First-principles data

Formula; System; Method; Shortest Mg–O bond length (central atom to ligand) [Å]; Longest Mg(center)–O(ligand) distance [Å]; O-Mg-O bond angle (min.) [deg]; Largest ∠O–Mg–O [deg]
gaseous Mg(OH)(hfac)⁻; doublet, anion of: (hexafluoroacetylacetonato)(hydroxo)magnesium; ωB97X-D3(BJ); 1.843; 1.912; 100; 131